Calculated properties

nickel(III) chloride (NiCl3) in R-3c, no. 167
functional: DFT-PBEsol
mass per unit volume: 3.707 g/cm³
avg. NN distance rNN: 2.268 angstrom
a-axis length: 5.754 angstrom
lattice parameter c: 15.47 angstrom
mean Cl-site bond distance (CN = 2): 2.268 angstrom